First-principles data

Formula & Space group & System & Theory & Remark & Result & expt. \\
\hline
HgZnS2 & P3m1 & neutral Hg vacancy (site 3 of 3), 36-atom cell, from the pure elements & GGA-PBE & - & formation energy E_f 2.18 eV & - \\
hexagonal TaWS2Se2 & P-6m2, No. 187 & neutral lithium interstitial (Li_i), cell size N_atoms = 24 & vdW-DF-C09 & - & electronic DOS in a window of about ±0.4 eV centered on the Fermi energy 0.319 states/eV per atom & - \\
trigonal SnGe3 (tin germanide) & P3m1, No. 156 & (11-20) face, H-terminated 6.2 Å slab & GGA-PBEsol & - & distance between the slab's top and bottom atomic planes, not counting H 4.264 Å; minimum pair distance r_min (H atoms omitted) 2.445 Å & - \\
InP (indium phosphide) & - & (1 1 0) face, slab thickness = 8.3 Å & GGA-PBE & - & EA 3.89 eV & electron affinity = 4.38 eV (single crystal, (110) face, photoelectric threshold minus gap) \\
Li3CoN2 & C2/c & neutral Li vacancy (next to 1 Co, 5 Li and 4 N), 24-atom cell, from the pure elements & GGA-PBE & - & formation energy E_f 0.73 eV & - \\
hexagonal SbNbS4 & P-6m2, No. 187 & molybdenum at the niobium position (Mo_Nb), 1-in-4 replacement & r²SCAN & - & electronic DOS in a window of about ±0.4 eV centered on the Fermi energy 0.449 states/eV per atom & - \\
SnSi3 & C2/m & (110) surface, 7.7 Å film, hydrogen-capped & r²SCAN & - & EA 3.25 eV & - \\
B1 vanadium carbide & - & (0 0 1) face, slab thickness = 16.6 Å & GGA-PBE & - & work function 4.24 eV & VC (Fm-3m): work function = 3.85 eV (298 K) \\
monoclinic Al2Ga2PBi2Sb & C2, No. 5 & - & GGA-PBEsol & - & mean bond length at the Ga site for 4-fold coordination 2.623 Å; mean bond length at the Al site for 4-fold coordination 2.632 Å & - \\
HgMgS2 & - & (110) film, about 11 Å thick ({100} on the underlying cubic axes), with Pb for the outermost Hg & GGA-PBEsol & - & electronic DOS in a window of about ±0.2 eV centered on the Fermi energy 0.081 states/eV per atom & - \\
monoclinic HfZrP2Cl2 & Pm, No. 6 & - & DFT-LDA & doubtful & reciprocal of the direction-averaged inverse hole effective mass 1.391 m₀ & - \\
CaNiGeH & P4/nmm & (100) surface, 5.9 Å film & GGA-PBEsol & - & work function 3.31 eV & - \\
CaCo4O8 & R-3m & - & GGA-PBE & doubtful & electronic DOS in a window of about ±0.4 eV centered on the Fermi energy 0.562 states/eV per atom; spin polarisation near the Fermi level -64.45 % & - \\
orthorhombic intermetallic Fe6Co3PdNi2 & Cmmm, No. 65 & neutral cobalt vacancy defect (v_Co) (next to 8 Fe, 3 Ni and 1 Pd), pure-element reservoirs, 24-atom supercell & MACE-MPA-0 (machine-learned potential) & - & formation energy E_f 1.59 eV & - \\
tetragonal CsKH2F4 & I422, No. 97 & - & PBE+D3 & - & calculated Eg 6.56 eV & - \\
CsGeBr2I & Pm & neutral I vacancy, 30-atom cell, from the pure elements & PET-OMat-S+D3(BJ) (machine-learned potential) & - & formation energy E_f 2.36 eV & - \\
orthorhombic TiSiO4 (titanium orthosilicate) & Cmmm, No. 65 & - & GGA-PBE & doubtful: it includes the strain energy of another functional's geometry & formation enthalpy -2.70 eV atom⁻¹ & - \\
tetragonal SrCaTi2O6 (strontium calcium titanium oxide) & I-42m, No. 121 & neutral titanium vacancy defect (v_Ti), cell size N_atoms = 40 & r²SCAN & - & average displacement of first-nearest-neighbor atoms away from the defect site 0.087 Å; largest atomic shift in the host crystal 0.224 Å & - \\
tetragonal Al3PAs2 & I-4m2, No. 119 & neutral arsenic vacancy defect (v_As), pure-element reservoirs, 54-atom supercell & GGA-PBE & doubtful: it includes the strain energy of another functional's geometry & formation energy E_f 3.69 eV & - \\
Sn3PtS2Se6 & - & sheet & PET-OMat-S (machine-learned potential) & - & mixing energy relative to isostructural Pt2SSe3 and Sn2SSe3 sheets -15.69 meV/atom & - \\
Li2AgGe & Fm-3m & (110) surface, 4.4 Å film & GGA-PBEsol & - & mean nearest-neighbour (NN) spacing 2.658 Å; geometric slab thickness excluding atomic radii 3.051 Å; smallest interatomic separation 2.625 Å & - \\
HfZrTi2O8 & Imm2 & - & PBE+U & doubtful: it includes the strain energy of another functional's geometry & energy relative to the composition-weighted average of ZrTiO4 and HfTiO4 in their I41md forms 0.224 meV/atom & - \\
3C-silicon carbide & - & neutral silicon vacancy defect (v_Si), 54-atom host supercell, C-rich regime & MACE-MPA-0 (machine-learned potential) & - & formation energy E_f 5.56 eV & - \\
BiSbTe3 & R3m & sheet, 1 layer & PBEsol+D3(BJ) & doubtful & EA 4.17 eV & - \\